Simulation summary

Au<sub>3</sub>CaB [P4mm, tetragonal] by HSE06 hybrid DFT -> theoretical electronic band gap 0.00 eV
CaCo2Si2 [I4/mmm], +3% uniaxial strain along [110] by HSE06 hybrid DFT -> average volume per atom 14.9 Å³ per atom
AuYO<sub>2</sub> [R-3m, rhombohedral] by B1WC -> theoretical electronic band gap 3.72 eV
GaCr<sub>4</sub> [I4/m, tetragonal] by r2SCAN meta-GGA -> D<sub>calc</sub> 7.820 g/cm³, average distance from each atom to its closest neighbor 2.449 angstrom, average distance d<sub>avg</sub> from Ga to the 14 nearest atoms 2.666 angstrom
SnPd<sub>2</sub>La [R-3m, rhombohedral] by HSE06 hybrid DFT (remark: without LO-TO splitting) -> top zone-centre optical mode 168 cm-1
AlCaLa<sub>2</sub> [P4/mmm, tetragonal] by DFT (PBEsol) (remark: doubtful: it relaxed to a cell whose proportions differ from the given one's by over 8%) -> near-Fermi-level density of states (DOS, window half-width ≈ 0.2 eV) 1.397 states/eV per atom, average electron speed at the Fermi level 2.662 10⁵ m/s, elastic stiffness coefficient c<sub>11</sub> 44.18 GPa, elastic stiffness coefficient c<sub>12</sub> 10.03 GPa, elastic stiffness coefficient c<sub>13</sub> 29.37 GPa, elastic stiffness coefficient c<sub>33</sub> 26.67 GPa
L10 NiPd [P4/mmm] by r²SCAN+SOC -> magnetic moment 0.60 μ_B/atom
CdZn2Se3 [P3m1], at 1.5 GPa by WC -> average volume per atom 23.6 Å³ per atom
Ni<sub>2</sub>IrNbTa<sub>2</sub> [I4mm, tetragonal] by r2SCAN meta-GGA -> average volume per atom 14.7 Å³ per atom
SbTeSe<sub>4</sub> [P2/m, monoclinic] by DFT (PBEsol) (remark: doubtful: the cell and its end members may not have kept one structure) -> mixing energy relative to SbTe<sub>5</sub> and SbSe<sub>5</sub> in the P2/m structure -43.77 meV/atom
BiCu<sub>3</sub>Se<sub>4</sub> [C2/m, monoclinic] by r2SCAN meta-GGA (remark: without LO-TO splitting) -> top zone-centre optical mode 238 cm-1
Zr<sub>2</sub>Si [I4/mcm, tetragonal], +0.8% (001) biaxial strain by r2SCAN meta-GGA -> near-Fermi-level density of states (DOS, window half-width ≈ 0.2 eV) 0.436 states/eV per atom, elastic strain energy 2.075 meV/atom, mean in-plane normal stress in the tension-positive convention 2.149 GPa
Rb<sub>4</sub>HCl<sub>2</sub>Br [P2/m, monoclinic] by DFT (PBEsol) -> average volume per atom 34.9 Å³ per atom
BiSnPd<sub>4</sub> [F-43m, cubic] by r²SCAN-L -> average volume per atom 18.8 Å³ per atom
Cu<sub>3</sub>Ru [Cmmm, orthorhombic] by PET-MAD-S 1.6 (machine-learned potential) -> bulk modulus 167 GPa
HfO2 [P42/nmc] by r2SCAN meta-GGA -> elastic stiffness coefficient c<sub>44</sub> 20.86 GPa, ν<sub>H</sub> 0.349; vs experiment: HfO2 (phase not stated): Poisson's ratio 0.2
MnCo<sub>2</sub>Sb [Fm-3m, cubic], constrained to the Co<sub>2</sub>MnGa lattice by WC -> near-Fermi-level density of states (DOS, window half-width ≈ 0.2 eV) 0.993 states/eV per atom, average electron speed at the Fermi level 2.313 10⁵ m/s, degree of spin polarisation around E<sub>F</sub> -56.43 %, maximum local spin moment 3.140 μB
CuCsClI [Cmcm, orthorhombic] by r2SCAN meta-GGA -> static ε<sub>r</sub> 6.4
NiV<sub>5</sub> [Cmmm, orthorhombic], constrained to the V<sub>5</sub>Pt lattice by HSE06 hybrid DFT -> lowest optical phonon frequency at Γ (imaginary shown as negative) 111.2 cm-1
SnCd<sub>3</sub> [Pm-3m, cubic] by HISS -> bulk modulus 53 GPa
Nb2VB4 [Immm] by r2SCAN meta-GGA (remark: without LO-TO splitting) -> top zone-centre optical mode 914 cm-1
SiP [P-3m1, trigonal], +0.5% (0001) biaxial strain by r²SCAN+D4 -> elastic strain energy 0.656 meV/atom, mean in-plane normal stress in the tension-positive convention 1.035 GPa
SnGe7 [R3] by r²SCAN+SOC -> near-Fermi-level density of states (DOS, window half-width ≈ 0.2 eV) 0.196 states/eV per atom
Ag<sub>4</sub>LiF<sub>5</sub> [I4/m, tetragonal] by r2SCAN meta-GGA -> enthalpy of formation -1.54 eV per atom